At the GW (G0W0@r²SCAN) level, LiBF4 [P3121] (start: r²SCAN) shows a calculated band gap of 14.2 eV. At the vdW-DF-cx level, CaS2Sn [R-3m, rhombohedral] shows a calculated band gap of 1.2 eV. According to r2SCAN meta-GGA, ThCo2B2 [I4/mmm] has a calculated band gap of 0.0 eV. At the r²SCAN+rVV10 level, BaF4Ge [Aem2, orthorhombic] shows a calculated band gap of 4.8 eV. According to HSE06 hybrid DFT, Li8O6Sn [R-3, rhombohedral] has a calculated band gap of 5.9 eV. According to HSE06 hybrid DFT, Tl4TaS4I [P63] has a calculated band gap of 2.6 eV. At the r2SCAN meta-GGA level, fluoborite (BF3Mg3O3) shows a calculated band gap of 6.4 eV. At the r2SCAN meta-GGA level, AtBa2Bi [R-3m, rhombohedral] shows a calculated band gap of 1.3 eV. At the HSE06 hybrid DFT level, Mn2OI2 [I4/mmm] shows a calculated band gap of 3.0 eV. At the HSE06 hybrid DFT level, AgScSe2 [Pccn, orthorhombic] shows a calculated band gap of 1.7 eV. When BaSe (Fm-3m) is measured, the band gap is 3.42 eV (NaCl type, single crystal, 2 K, indirect, X conduction band to Γ valence band). According to GW (G0W0@HSE06), rock salt BaSe (start: HSE06) has a calculated band gap of 3.8 eV. At the r2SCAN meta-GGA level, Be2Li5N3 [P-1, triclinic] shows a calculated band gap of 2.2 eV.